compound, symmetry, case, method, remark, depth of the highest filled level below the vacuum level [eV]
PbSe, "Fm-3m, cubic", "(110)-oriented surface, 17.5 Å thick slab, stepped cut, 6.18 × 8.74 Å surface cell", DFT (r2SCAN), may be a surface state, 4.69